AlOs (Pm-3m), Ru_Al defect, rich limits set by the pure elements or spontaneous vacancies, ignoring other compounds by optB86b-vdW on r2SCAN geometries (remark: not checked against measurements) → solution energy (Os-rich, Ru from bulk Ru) 1.28 eV, solution energy (Al-rich, Ru from bulk Ru) 2.02 eV